Calculated properties

Bi₂ZnMnO₆ (P4mm, no. 99) was studied in r2SCAN+U (remark: has imaginary modes), where its most imaginary phonon frequency equals -150 cm-1, its highest phonon frequency equals 718 cm-1 and its highest longitudinal phonon frequency at gamma equals 715 cm-1.
Bi₄MgS₇ (Cm, no. 8) was studied in r2SCAN+rVV10 (remark: has imaginary modes), where its most imaginary phonon frequency equals -13 cm-1, its highest phonon frequency equals 355 cm-1 and its highest longitudinal phonon frequency at gamma equals 355 cm-1.
Within r²SCAN, Ba2Zn3F10 (C2/m) (remark: has imaginary modes) is found to have a most imaginary phonon frequency of -38 cm-1, a highest phonon frequency of 505 cm-1 and a highest longitudinal phonon frequency at gamma of 505 cm-1.
Ba₃Ti₂O₇ (I4/mmm, no. 139) was studied in r²SCAN (remark: has imaginary modes), where its most imaginary phonon frequency equals -165 cm-1, its highest phonon frequency equals 732 cm-1 and its highest longitudinal phonon frequency at gamma equals 643 cm-1.
Ca2WO5 (Pnma) was studied in r²SCAN (remark: has imaginary modes), where its most imaginary phonon frequency equals -145 cm-1, its highest phonon frequency equals 904 cm-1 and its highest longitudinal phonon frequency at gamma equals 904 cm-1.
YInO₃ (P6₃/mmc, no. 194) was studied in r²SCAN (remark: has imaginary modes), where its most imaginary phonon frequency equals -122 cm-1 and its highest phonon frequency equals 633 cm-1.
Within r²SCAN, Sr₂IrTaO₆ (C2/m, no. 12) (remark: has imaginary modes) is found to have a most imaginary phonon frequency of -48 cm-1 and a highest phonon frequency of 860 cm-1.
Within r²SCAN, YAg₂SbS₄ (P2/m, no. 10) (remark: has imaginary modes) is found to have a most imaginary phonon frequency of -111 cm-1 and a highest phonon frequency of 290 cm-1.
BaTi(PO₄)₂ (P-3m1, no. 164) was studied in r²SCAN (remark: has imaginary modes), where its most imaginary phonon frequency equals -91 cm-1, its highest phonon frequency equals 1207 cm-1 and its highest longitudinal phonon frequency at gamma equals 1203 cm-1.
Co₂Ta₂O₇ (C2/m, no. 12) was studied in r2SCAN+U (remark: has imaginary modes), where its most imaginary phonon frequency equals -95 cm-1, its highest phonon frequency equals 1009 cm-1 and its highest longitudinal phonon frequency at gamma equals 1008 cm-1.
Ag3NpF8 (I4/mmm) was studied in r²SCAN (remark: has imaginary modes), where its most imaginary phonon frequency equals -58 cm-1.
BaSnGe₃O₉ (P-6c2, no. 188) was studied in r²SCAN (remark: has imaginary modes), where its most imaginary phonon frequency equals -14 cm-1 and its highest phonon frequency equals 916 cm-1.
Within r2SCAN+rVV10, TeS₂ (R-3m, no. 166) (remark: has imaginary modes) is found to have a most imaginary phonon frequency of -101 cm-1, a highest phonon frequency of 306 cm-1 and a highest longitudinal phonon frequency at gamma of 301 cm-1.
Lu3NbO7 (P-1) was studied in r²SCAN (remark: has imaginary modes), where its most imaginary phonon frequency equals -56 cm-1 and its highest phonon frequency equals 878 cm-1.
Within r²SCAN, face-centered cubic Sn (remark: has imaginary modes) is found to have a most imaginary phonon frequency of -47 cm-1 and a highest phonon frequency of 89 cm-1.
AgPO₂F₂ (C2/c, no. 15) was studied in r²SCAN (remark: has imaginary modes), where its most imaginary phonon frequency equals -20 cm-1 and its highest phonon frequency equals 1270 cm-1.
Within r2SCAN+U, SrMg2NiF8 (Cmmm) (remark: has imaginary modes) is found to have a most imaginary phonon frequency of -33 cm-1, a highest phonon frequency of 605 cm-1 and a highest longitudinal phonon frequency at gamma of 605 cm-1.
Ca₂ZrTiN₄ (P2/m, no. 10) was studied in r²SCAN (remark: has imaginary modes), where its most imaginary phonon frequency equals -241 cm-1 and its highest phonon frequency equals 670 cm-1.
SrAu₂SiSe₄ (I222, no. 23) was studied in r2SCAN+rVV10 (remark: has imaginary modes), where its most imaginary phonon frequency equals -9 cm-1, its highest phonon frequency equals 428 cm-1 and its highest longitudinal phonon frequency at gamma equals 420 cm-1.
Bi₂Te₂O₇ (C2/m, no. 12) was studied in r²SCAN (remark: has imaginary modes), where its most imaginary phonon frequency equals -64 cm-1, its highest phonon frequency equals 746 cm-1 and its highest longitudinal phonon frequency at gamma equals 746 cm-1.
Ba₉Y₂Si₆O₂₄ (R-3, no. 148) was studied in r²SCAN (remark: has imaginary modes), where its most imaginary phonon frequency equals -22 cm-1, its highest phonon frequency equals 1061 cm-1 and its highest longitudinal phonon frequency at gamma equals 1060 cm-1.
MnSn2F6 (C2/c) was studied in r2SCAN+U+rVV10 (remark: has imaginary modes), where its most imaginary phonon frequency equals -37 cm-1, its highest phonon frequency equals 479 cm-1 and its highest longitudinal phonon frequency at gamma equals 478 cm-1.
Within r²SCAN, LaScO₃ (I4/mcm, no. 140) (remark: has imaginary modes) is found to have a most imaginary phonon frequency of -158 cm-1, a highest phonon frequency of 745 cm-1 and a highest longitudinal phonon frequency at gamma of 745 cm-1.
BaAgRhF₆ (P312, no. 149) was studied in r²SCAN (remark: has imaginary modes), where its most imaginary phonon frequency equals -44 cm-1, its highest phonon frequency equals 549 cm-1 and its highest longitudinal phonon frequency at gamma equals 549 cm-1.
Within r2SCAN+rVV10, orthorhombic CuTe (remark: has imaginary modes) is found to have a most imaginary phonon frequency of -11 cm-1 and a highest phonon frequency of 210 cm-1.
In2CrZr2Se6 (C2/m) was studied in r2SCAN+rVV10 (remark: has imaginary modes), where its most imaginary phonon frequency equals -32 cm-1.
LaAlH₆ (R-3m, no. 166) was studied in r²SCAN (remark: has imaginary modes), where its most imaginary phonon frequency equals -143 cm-1 and its highest phonon frequency equals 1687 cm-1.
CaSn2S3 (P-3m1) was studied in r²SCAN (remark: has imaginary modes), where its most imaginary phonon frequency equals -51 cm-1, its highest phonon frequency equals 302 cm-1 and its highest longitudinal phonon frequency at gamma equals 301 cm-1.
Within r²SCAN, Ca2BiIrO6 (P21/c) (remark: has imaginary modes) is found to have a most imaginary phonon frequency of -215 cm-1.
Within r²SCAN, Y₂Ag₃ScS₆ (C2/m, no. 12) (remark: has imaginary modes) is found to have a most imaginary phonon frequency of -34 cm-1, a highest phonon frequency of 364 cm-1 and a highest longitudinal phonon frequency at gamma of 364 cm-1.
Sc₃ZnN (Pm-3m, no. 221) was studied in r²SCAN (remark: has imaginary modes), where its most imaginary phonon frequency equals -74 cm-1.
Within r²SCAN, BaSi₂O₂N₂ (Pbcn, no. 60) (remark: has imaginary modes) is found to have a most imaginary phonon frequency of -15 cm-1 and a highest phonon frequency of 1092 cm-1.